Crystal	Symmetry	System	Method	Phonon cutoff energy [meV]
Ta4WMo	P4/mmm	-	PBEsol + SOC	30
indium gallium phosphide (In7GaP8)	F-43m	free carriers (electrons)	PBEsol on HSE06 bands	43
epsilon-HfH2	-	-	PBEsol + SOC	170
intermetallic YbPb	P4/mmm	-	r2SCAN meta-GGA	14
ScAu4	I4/m	-	r2SCAN meta-GGA	28
Nb5AlP2	I4/mcm	-	r2SCAN meta-GGA	52
intermetallic TaNb2Sn	P4_2/mmc	-	PBEsol + SOC	28
La8GeAs3Se4	R-3m	-	r2SCAN meta-GGA	22
MgGeAs2	I-42d	holes	PBEsol on HSE06 bands + SOC	39
hafnium germanide (HfGe)	Fm-3m	-	PBEsol + SOC	29
Ti2NbC	C2/m	-	r2SCAN meta-GGA	88
strontium bismuth oxide (Sr7Bi3O2)	I4/mmm	-	PBEsol + SOC	43
SrPd2P2	I4/mmm	-	r2SCAN meta-GGA	47
intermetallic YPdSn	P-62m	-	PBEsol + SOC	25
MgZn2-type Cu2Cd	-	-	r2SCAN meta-GGA	35
La3In4Ge	I4/mcm	-	r2SCAN meta-GGA	21
lanthanum rhodium germanide (LaRh2Ge2)	I4/mmm	-	r2SCAN meta-GGA	31
LaRh2Sn2	P4/nmm	-	r2SCAN meta-GGA	28
calcium iridium germanide (Ca3Ir4Ge4)	I-43m	-	PBEsol + SOC	40
intermetallic Mg3RhAu2In3	P-62m	-	PBEsol + SOC	30
intermetallic SrMg2Au	Cmcm	-	r2SCAN meta-GGA	30
Rh2ZnIn	P4/mmm	-	r2SCAN meta-GGA	30
IrSb	P63/mmc	-	PBEsol + SOC	26
YRu4B4	I41/acd	-	DFT (PBEsol)	98